r2SCAN+rVV10 gives rocksalt MgO with 2 Mg replaced by Be in a supercell of 16 formula units (SQS (one configuration), (111) film with in-plane parameters of VN, SG P1, pseudocubic a ≤ b ≤ c) (remark: this method missed its lab check; r2SCAN+rVV10 missed a lab check of how strain shifts anatase's soft mode) a soft-mode frequency along a of 486 cm-1 and a soft-mode share of the ionic permittivity along b of 0.10.
dielectric-dependent range-separated hybrid r2SCAN gives Al on Sn's site in free-standing monolayer SnO (remark: such values missed their lab check) a transition level above valence band (+1/0) of 3.48 eV, a transition level below conduction band (+1/0) of 2.14 eV and a transition level relative to the vacuum level (+1/0) of -3.58 eV.
harmonic transition-state theory on rev-vdW-DF2 predicts that the reaction CH3CH2OH* → CH2CH2OH* + H* on Rh(111) precovered with 1.3 hfac per nm² (1.57 nm² cell, hfac: hexafluoroacetylacetonate) (remark: this method missed its lab check on clean surfaces' barriers; any barrier to entering the layer is left out) has a log10 of the reaction probability per collision from the gas (300 °C, if the layer doesn't block it) of -0.1.
rev-vdW-DF2 gives the bond-breaking step that turns adsorbed Ti(CH3)2 into adsorbed Ti(CH2)(CH3) plus hydrogen adatom on Si/Ti-terminated Ti5Si3(0001) (remark: this method puts whole depositions too far uphill; the program warned about an electronic state) a reaction energy (each species adsorbed separately) of -0.92 eV.